First-principles data

LaAlH6 (R-3m, No. 166) was studied in r2SCAN meta-GGA, where its shear modulus G equals 47.3 GPa, its Young's modulus equals 116 GPa, its Poisson's ratio equals 0.22, its crystallographic density Dx equals 3.69 g cm⁻³, its bulk modulus (K) equals 67.3 GPa and its universal anisotropy index A^U equals 1.3.
Within r2SCAN+rVV10, NiCoSe4 (P2/m, No. 10) is found to have a V/N of 18 Å3/atom.
CsTl2In3Br6 (C2/m) was studied in r2SCAN with spin–orbit coupling, where its spin splitting of the valence band equals 0.00 meV, its linear spin-splitting coefficient for holes equals 0.00 eV Å, its spin-orbit-induced spin splitting in the conduction band equals 0.00 meV and its linear spin-splitting coefficient of the conduction band equals 0.00 eV Å.
Zn4CoO5 (P3m1, No. 156) was studied in r2SCAN+U shifted to the HSE06 gap, where its refractive index n (λ → ∞) equals 1.98, its ε_inf equals 3.92, its real part of the complex refractive index at 589 nm equals 2.12, its long-wavelength birefringence equals 0.002, its Δn(589 nm) equals 0.021 and its photon energy hν at the 1 per micron onset of direct absorption equals 2.31 eV.